First-principles data

Q: What does r²SCAN+rVV10 give for C11H8Br2 (P-1)?
A: The number of 2p electrons per carbon atom in filled states is 3.1, the number of 1s electrons per hydrogen atom in filled states is 0.7, the centre of gravity of the occupied H 1s states with respect to the top of the valence band is -5.93 eV, the number of 4p electrons per bromine atom in filled states is 5.1 and the centre of gravity of the occupied Br 4p states with respect to the top of the valence band is -2.58 eV.

Task: estimate the r²SCAN+U result for Sr4Fe2WMoO12 (P-1).
Answer: number of 2p electrons per oxygen atom in filled states 5.1 and centre of gravity of the occupied O 2p states with respect to the top of the valence band -4.21 eV

Q: What does DFT (r2SCAN) give for Zr6CrSn2 (P-62m)?
A: The number of 5p electrons per tin atom in filled states is 3.1 and the normalized first moment of the occupied Sn 5p projected density of states about EF is -2.60 eV.

Q: What does DFT (r2SCAN) give for Mn3SiV2 (Cmmm, orthorhombic)?
A: The number of 3d electrons per vanadium atom in filled states is 3.9, the normalized first moment of the occupied V 3d projected density of states about EF is -2.22 eV, the number of 3d electrons per manganese atom in filled states is 5.8, the normalized first moment of the occupied Mn 3d projected density of states about EF is -2.90 eV, the number of 3p electrons per silicon atom in filled states is 3.3 and the normalized first moment of the occupied Si 3p projected density of states about EF is -4.25 eV.

Q: What does r²SCAN+rVV10 give for Br4CaH4Sr3 (P4mm, tetragonal)?
A: The number of 1s electrons per hydrogen atom in filled states is 1.7, the centre of gravity of the occupied H 1s states with respect to the top of the valence band is -0.84 eV, the number of 4p electrons per bromine atom in filled states is 5.8 and the centre of gravity of the occupied Br 4p states with respect to the top of the valence band is -2.12 eV.

Q: What does DFT (r2SCAN) give for PtZn4 (I4/m, tetragonal)?
A: The number of 5d electrons per platinum atom in filled states is 9.4, the normalized first moment of the occupied Pt 5d projected density of states about EF is -3.84 eV, the number of 3d electrons per zinc atom in filled states is 10 and the normalized first moment of the occupied Zn 3d projected density of states about EF is -7.93 eV.

Q: What does DFT (r2SCAN) give for CuGa3Rh4 (Pmmm, orthorhombic)?
A: The number of 4d electrons per rhodium atom in filled states is 8.4, the normalized first moment of the occupied Rh 4d projected density of states about EF is -2.65 eV, the number of 3d electrons per copper atom in filled states is 9.7, the normalized first moment of the occupied Cu 3d projected density of states about EF is -2.40 eV, the number of 4s electrons per gallium atom in filled states is 1.0 and the normalized first moment of the occupied Ga 4s projected density of states about EF is -7.72 eV.

Q: What does DFT (r2SCAN) give for Al9LaRh2 (I41/amd, tetragonal)?
A: The number of 3p electrons per aluminum atom in filled states is 2.1 and the normalized first moment of the occupied Al 3p projected density of states about EF is -4.21 eV.

Task: estimate the DFT (r2SCAN) result for LaSr8 (I4/mmm, tetragonal).
Answer: number of 5d electrons per lanthanum atom in filled states 2.8, normalized first moment of the occupied La 5d projected density of states about EF -0.64 eV and number of 4f electrons per lanthanum atom in filled states 0.032

Q: What does r²SCAN+rVV10 give for ZnScInSe3 (Cmcm)?
A: The number of 3d electrons per zinc atom in filled states is 10, the centre of gravity of the occupied Zn 3d states with respect to the top of the valence band is -7.35 eV, the number of 3d electrons per scandium atom in filled states is 1.7, the number of 5s electrons per indium atom in filled states is 1.9, the centre of gravity of the occupied In 5s states with respect to the top of the valence band is -3.23 eV and the number of 5p electrons per indium atom in filled states is 1.0.

Q: What does DFT (r2SCAN) give for CuPdSb2Sr (I-4m2, tetragonal)?
A: The number of 4d electrons per palladium atom in filled states is 9.5, the normalized first moment of the occupied Pd 4d projected density of states about EF is -3.32 eV, the number of 3d electrons per copper atom in filled states is 9.8, the normalized first moment of the occupied Cu 3d projected density of states about EF is -3.20 eV, the number of 5s electrons per antimony atom in filled states is 1.7 and the normalized first moment of the occupied Sb 5s projected density of states about EF is -10.00 eV.

Q: What does DFT (r2SCAN) give for GaPd9Sb2 (P4/mmm, tetragonal)?
A: The number of 5s electrons per antimony atom in filled states is 1.6, the normalized first moment of the occupied Sb 5s projected density of states about EF is -10.14 eV, the number of 5p electrons per antimony atom in filled states is 3.0 and the normalized first moment of the occupied Sb 5p projected density of states about EF is -5.18 eV.

Task: estimate the r²SCAN+rVV10 result for Te4UYb (Imm2, orthorhombic).
Answer: number of 5s electrons per tellurium atom in filled states 1.7, normalized first moment of the occupied Te 5s projected density of states about EF -10.75 eV, number of 5p electrons per tellurium atom in filled states 4.2 and normalized first moment of the occupied Te 5p projected density of states about EF -2.38 eV

Q: What does r²SCAN+rVV10 give for InSbSeSn (R3m, rhombohedral)?
A: The number of 5s electrons per antimony atom in filled states is 1.5, the normalized first moment of the occupied Sb 5s projected density of states about EF is -9.32 eV, the number of 5p electrons per antimony atom in filled states is 3.4, the normalized first moment of the occupied Sb 5p projected density of states about EF is -2.51 eV, the number of 4p electrons per selenium atom in filled states is 4.5 and the normalized first moment of the occupied Se 4p projected density of states about EF is -3.16 eV.

Q: What does DFT (r2SCAN) give for YBi2O4Te (P4/mmm)?
A: The number of 4d electrons per yttrium atom in filled states is 1.1, the normalized first moment of the occupied Y 4d projected density of states about EF is -3.93 eV, the number of 6s electrons per bismuth atom in filled states is 1.7, the normalized first moment of the occupied Bi 6s projected density of states about EF is -9.21 eV, the number of 6p electrons per bismuth atom in filled states is 1.5 and the normalized first moment of the occupied Bi 6p projected density of states about EF is -4.26 eV.

Task: estimate the r²SCAN+rVV10 result for K2Ni3Te4 (Fmmm, orthorhombic).
Answer: number of 5p electrons per tellurium atom in filled states 4.6 and centre of gravity of the occupied Te 5p states with respect to the top of the valence band -3.51 eV

Q: What does r²SCAN+rVV10 give for C18H30N4S2 (P-1)?
A: The number of 2p electrons per carbon atom in filled states is 2.9, the centre of gravity of the occupied C 2p states with respect to the top of the valence band is -5.26 eV, the number of 1s electrons per hydrogen atom in filled states is 0.6, the centre of gravity of the occupied H 1s states with respect to the top of the valence band is -5.35 eV, the number of 2p electrons per nitrogen atom in filled states is 3.3 and the centre of gravity of the occupied N 2p states with respect to the top of the valence band is -4.69 eV.

Q: What does r²SCAN+rVV10 give for C12H23BrO3 (P-1, triclinic)?
A: The number of 2p electrons per carbon atom in filled states is 2.9, the centre of gravity of the occupied C 2p states with respect to the top of the valence band is -4.36 eV, the number of 1s electrons per hydrogen atom in filled states is 0.7, the centre of gravity of the occupied H 1s states with respect to the top of the valence band is -4.60 eV, the number of 2p electrons per oxygen atom in filled states is 4.7 and the centre of gravity of the occupied O 2p states with respect to the top of the valence band is -3.27 eV.

Q: What does DFT (r2SCAN) give for CuHfPdRh (F-43m, cubic)?
A: The number of 3d electrons per copper atom in filled states is 9.7 and the normalized first moment of the occupied Cu 3d projected density of states about EF is -2.74 eV.

Task: estimate the DFT (r2SCAN) result for Mn3S6V (R3, rhombohedral).
Answer: number of 3d electrons per manganese atom in filled states 5.2, normalized first moment of the occupied Mn 3d projected density of states about EF -3.72 eV, number of 3d electrons per vanadium atom in filled states 3.7, normalized first moment of the occupied V 3d projected density of states about EF -2.14 eV, number of 3p electrons per sulfur atom in filled states 4.8 and normalized first moment of the occupied S 3p projected density of states about EF -3.57 eV

Task: estimate the DFT (r2SCAN) result for Al8PdTi2 (P4/mmm, tetragonal).
Answer: number of 3d electrons per titanium atom in filled states 3.2, normalized first moment of the occupied Ti 3d projected density of states about EF -2.09 eV, number of 4d electrons per palladium atom in filled states 9.3, normalized first moment of the occupied Pd 4d projected density of states about EF -5.22 eV, number of 3p electrons per aluminum atom in filled states 2.2 and normalized first moment of the occupied Al 3p projected density of states about EF -4.17 eV

Task: estimate the DFT (r2SCAN) result for Eu2O7Ru2 (Fd-3m, cubic).
Answer: number of 2p electrons per oxygen atom in filled states 4.8 and normalized first moment of the occupied O 2p projected density of states about EF -4.16 eV

Task: estimate the DFT (r2SCAN) result for CdLi3Si (Cmcm, orthorhombic).
Answer: number of 4d electrons per cadmium atom in filled states 10, normalized first moment of the occupied Cd 4d projected density of states about EF -9.16 eV, number of 3p electrons per silicon atom in filled states 4.1 and normalized first moment of the occupied Si 3p projected density of states about EF -1.92 eV

Task: estimate the r²SCAN+rVV10 result for Au2HgSe2 (C2/m, monoclinic).
Answer: number of 5d electrons per mercury atom in filled states 9.9, centre of gravity of the occupied Hg 5d states with respect to the top of the valence band -6.88 eV, number of 5d electrons per gold atom in filled states 9.6, centre of gravity of the occupied Au 5d states with respect to the top of the valence band -3.12 eV, number of 4p electrons per selenium atom in filled states 4.6 and centre of gravity of the occupied Se 4p states with respect to the top of the valence band -3.07 eV

Task: estimate the DFT (r2SCAN) result for Ca2PtIn8 (P4/mmm).
Answer: number of 5d electrons per platinum atom in filled states 9.0, normalized first moment of the occupied Pt 5d projected density of states about EF -3.76 eV, number of 5s electrons per indium atom in filled states 1.2, normalized first moment of the occupied In 5s projected density of states about EF -5.42 eV, number of 5p electrons per indium atom in filled states 2.1 and normalized first moment of the occupied In 5p projected density of states about EF -3.09 eV

Task: estimate the DFT (r2SCAN) result for TiCrAlC (P-3m1).
Answer: number of 2p electrons per carbon atom in filled states 3.3 and normalized first moment of the occupied C 2p projected density of states about EF -4.15 eV

Task: estimate the DFT (r2SCAN) result for I6InO18Rb3 (P-1, triclinic).
Answer: number of 4p electrons per rubidium atom in filled states 6.0, centre of gravity of the occupied Rb 4p states with respect to the top of the valence band -8.57 eV, number of 5s electrons per indium atom in filled states 0.5, centre of gravity of the occupied In 5s states with respect to the top of the valence band -5.75 eV, number of 5p electrons per indium atom in filled states 0.8 and centre of gravity of the occupied In 5p states with respect to the top of the valence band -4.22 eV

Task: estimate the DFT (r2SCAN) result for Ba3N6PuTh2 (C2/m, monoclinic).
Answer: number of 6d electrons per plutonium atom in filled states 1.7, normalized first moment of the occupied Pu 6d projected density of states about EF -2.28 eV, number of 5f electrons per plutonium atom in filled states 4.9, normalized first moment of the occupied Pu 5f projected density of states about EF -1.15 eV, number of 2p electrons per nitrogen atom in filled states 4.2 and normalized first moment of the occupied N 2p projected density of states about EF -1.82 eV

Q: What does DFT (r2SCAN) give for Co3Ga16Tb4 (P4/mmm, tetragonal)?
A: The number of 4p electrons per gallium atom in filled states is 2.0 and the normalized first moment of the occupied Ga 4p projected density of states about EF is -3.50 eV.

Task: estimate the DFT (r2SCAN) result for As4Pd3Sr2Zr (P-4m2, tetragonal).
Answer: number of 4d electrons per zirconium atom in filled states 3.1, normalized first moment of the occupied Zr 4d projected density of states about EF -2.80 eV, number of 4d electrons per palladium atom in filled states 9.3, normalized first moment of the occupied Pd 4d projected density of states about EF -3.48 eV, number of 4s electrons per arsenic atom in filled states 1.7 and normalized first moment of the occupied As 4s projected density of states about EF -11.54 eV

Q: What does DFT (r2SCAN) give for AgRh3Zn4 (P4/mmm, tetragonal)?
A: The number of 4d electrons per rhodium atom in filled states is 8.8, the normalized first moment of the occupied Rh 4d projected density of states about EF is -2.06 eV, the number of 4d electrons per silver atom in filled states is 9.9, the normalized first moment of the occupied Ag 4d projected density of states about EF is -5.41 eV, the number of 3d electrons per zinc atom in filled states is 10 and the normalized first moment of the occupied Zn 3d projected density of states about EF is -7.03 eV.

Task: estimate the r²SCAN+rVV10 result for Rb2AgVSe4 (Fddd).
Answer: number of 4p electrons per selenium atom in filled states 4.7 and centre of gravity of the occupied Se 4p states with respect to the top of the valence band -2.08 eV